DFT results

We ran LAK on r2SCAN geometries on GaN (P63mc) with Hf on 6.25% of the Ga sites (2.7×10²¹ cm⁻³) (periodic array of neutral dopants, at the undoped r2SCAN lattice, no spin-orbit coupling) (remark: not checked against measurements) and found that its average energy of the next-to-lowest Hf d-derived level within the conduction band, referenced to the valence-band maximum is 5.21 eV, its minimum energy of the second-lowest Hf d band within the conduction band, measured from the valence-band edge is 4.57 eV, its top of the next-to-lowest Hf d band inside the conduction band, referenced to the VBM is 5.95 eV, its percent occupancy of the second-lowest Hf d resonant level in the conduction band is 0.0 % and its share on Hf of the second-lowest Hf d level in the conduction band is 47 %.